Calculated properties

According to PBE0-D3(BJ)/SMD//B3LYP-D4 with no outer waters, the aqueous conversion of [Ga(C3H5NO2S)(H2O)3]⁺ (octahedral, singlet, ligand bound by 1 amine N, 1 carboxyl O and 1 thiol S) to [Ga(C3H6NO2S)(OH)(H2O)3]⁺ (octahedral, singlet, ligand bound by 1 amine N and 1 carboxyl O, protonated at thiol S) (balanced by liquid water; ligand, in any protonation state: L-cysteinate) (remark: not checked against measurements) has a standard Gibbs energy change at 25 °C of 13.8 kJ/mol.
According to ωB97M-V/SMD//B3LYP-D4 with no outer waters, the aqueous conversion of [TeO2(OH)]⁻ (trigonal pyramidal, singlet) to [TeO(OH)3]⁻ (seesaw, singlet) (balanced by liquid water) (remark: not checked against measurements) has a standard Gibbs energy change at 25 °C of 12.0 kJ/mol.
According to LC-ωPBE-D3(BJ)/SMD//B3LYP-D4 with no outer waters, the aqueous conversion of [GeCl5(H2O)]⁻ (octahedral, singlet) to [GeCl5]⁻ (trigonal bipyramidal, singlet) (balanced by liquid water) (remark: not checked against measurements) has a standard Gibbs energy change at 25 °C of -17.5 kJ/mol.
At the LC-ωPBE-D3(BJ)/SMD//B3LYP-D4 with no outer waters level, the aqueous conversion of [Sb(C2O4)(OH)(H2O)] (distorted seesaw, singlet, ligand bound by 2 carboxyl O) to [Sb(C2O4)(OH)(H2O)2] (square pyramidal, singlet, ligand bound by 2 carboxyl O) (balanced by liquid water; ligand, in any protonation state: oxalate) (remark: not checked against measurements) shows a standard Gibbs energy change at 25 °C of 8.4 kJ/mol.
At the r2SCAN-D4/SMD//B3LYP-D4 with no outer waters level, the aqueous conversion of [Zn(OH)2(H2O)3] (distorted trigonal bipyramidal, singlet) to [Zn(OH)2(H2O)] (T-shaped, singlet) (balanced by liquid water) (remark: not checked against measurements) shows a standard Gibbs energy change at 25 °C of 10.8 kJ/mol.
At the PBE0-D3(BJ)/SMD//B3LYP-D4 with no outer waters level, the aqueous conversion of [HfF3(H2O)5]⁺ (dodecahedral, singlet) to [HfF3(H2O)4]⁺ (capped trigonal prismatic, singlet) (balanced by liquid water) (remark: not checked against measurements; a structure keeps a stray imaginary mode) shows a standard Gibbs energy change at 25 °C of -4.8 kJ/mol.
According to ωB97M-V/SMD//B3LYP-D4 with no outer waters, the aqueous conversion of [Cu(CN)(H2O)4]⁺ (square pyramidal, doublet, ligand bound by 1 C) to [Cu(CN)(H2O)5]⁺ (octahedral, doublet, ligand bound by 1 C) (balanced by liquid water; ligand, in any protonation state: cyanide) (remark: not checked against measurements) has a standard Gibbs energy change at 25 °C of 1.7 kJ/mol.
At the LC-ωPBE-D3(BJ)/SMD//B3LYP-D4 with no outer waters level, the aqueous conversion of [Zn(P2O7)(H2O)4]²⁻ (octahedral, singlet, ligand bound by 2 phosphoryl O) to [Zn(P2O7)(H2O)5]²⁻ (octahedral, singlet, ligand bound by 1 phosphoryl O) (balanced by liquid water; ligand, in any protonation state: pyrophosphate) (remark: not checked against measurements) shows a standard Gibbs energy change at 25 °C of 29.6 kJ/mol.
At the ωB97M-V/SMD//B3LYP-D4 with no outer waters level, the aqueous conversion of [CeCl(OH)(H2O)6]⁺ (dodecahedral, doublet) to [CeCl(OH)(H2O)5]⁺ (pentagonal bipyramidal, doublet) (balanced by liquid water) (remark: not checked against measurements) shows a standard Gibbs energy change at 25 °C of 2.9 kJ/mol.
According to LC-ωPBE-D3(BJ)/SMD//B3LYP-D4 with no outer waters, the aqueous conversion of [Ta(O2)2(OH)(H2O)3] (distorted dodecahedral, singlet, ligand bound by 4 O) to [Ta(O2)2(OH)(H2O)2] (pentagonal bipyramidal, singlet, ligand bound by 4 O) (balanced by liquid water; ligand, in any protonation state: peroxide) (remark: not checked against measurements) has a standard Gibbs energy change at 25 °C of -4.5 kJ/mol.
At the ωB97M-V/SMD//B3LYP-D4 with 12 explicit outer waters and a learned potential's vibrations level, the aqueous conversion of [SbCl(OH)2] (trigonal pyramidal, singlet) to [SbCl(OH)2(H2O)] (seesaw, singlet) (balanced by liquid water) (remark: not checked against measurements; unsure by about 10 kJ/mol) shows a standard Gibbs energy change at 25 °C of 2.0 kJ/mol.
At the LC-ωPBE-D3(BJ)/SMD//B3LYP-D4 with no outer waters level, the aqueous conversion of [TeCl3(OH)(H2O)] (distorted square pyramidal, singlet) to [TeCl3(OH)(H2O)2] (octahedral, singlet) (balanced by liquid water) (remark: not checked against measurements) shows a standard Gibbs energy change at 25 °C of 14.4 kJ/mol.
At the r2SCAN-D4/SMD//B3LYP-D4 with no outer waters level, the aqueous conversion of [Hf(HO2)(OH)3(H2O)2] (distorted pentagonal bipyramidal, singlet, ligand bound by 1 O and 1 OH, protonated at coordinated O) to [Hf(O2)(OH)2(H2O)3] (pentagonal bipyramidal, singlet, ligand bound by 2 O) (balanced by liquid water; ligand, in any protonation state: peroxide) (remark: not checked against measurements) shows a standard Gibbs energy change at 25 °C of -7.6 kJ/mol.
At the PBE0-D3(BJ)/SMD//B3LYP-D4 with no outer waters level, the aqueous conversion of [Ni(C7H4O3)(H2O)4] (octahedral, triplet, ligand bound by 1 carboxyl O and 1 phenolic O) to [Ni(C7H4O3)(H2O)3] (square pyramidal, triplet, ligand bound by 1 carboxyl O and 1 phenolic O) (balanced by liquid water; ligand, in any protonation state: salicylate) (remark: not checked against measurements) shows a standard Gibbs energy change at 25 °C of 12.8 kJ/mol.
At the ωB97M-V/SMD//B3LYP-D4 with no outer waters level, the aqueous conversion of [Hf(C2H3O2)(OH)5]²⁻ (distorted pentagonal bipyramidal, singlet, ligand bound by 2 carboxyl O) to [Hf(C2H3O2)(OH)5(H2O)]²⁻ (pentagonal bipyramidal, singlet, ligand bound by 1 carboxyl O) (balanced by liquid water; ligand, in any protonation state: acetate) (remark: not checked against measurements) shows a standard Gibbs energy change at 25 °C of 26.8 kJ/mol.
At the PBE0-D3(BJ)/SMD//B3LYP-D4 with no outer waters level, the aqueous conversion of [Fe(C6H5N3)(H2O)5]³⁺ (octahedral, sextet, ligand bound by 1 ring N, protonated at ring N) to [Fe(C6H6N3)(OH)(H2O)4]³⁺ (octahedral, sextet, ligand bound by 1 ring N, protonated at ring N ×2) (balanced by liquid water; ligand, in any protonation state: benzotriazole) (remark: not checked against measurements) shows a standard Gibbs energy change at 25 °C of 30.0 kJ/mol.